Q: What does r2SCAN meta-GGA give for the recoil ejection of F from the surface of initially bare amorphous HfO₂, with O replaced by 2 F at 0.8 per nm² (kick along the outward normal to the F atom, which has 2 F-Hf bonds to the surface and lies 0.57 Å below the highest atom, 1.19 nm² cell at 0 K) (remark: a learned potential made the glass)?
A: The mean fluorine-hafnium bond length to the surface before the kick is 2.16 Å, the q(F) of the kicked atom (Bader partitioning, before recoil) is -0.76 e and the average Bader charge on the bonded Hf neighbours prior to recoil is 2.64 e.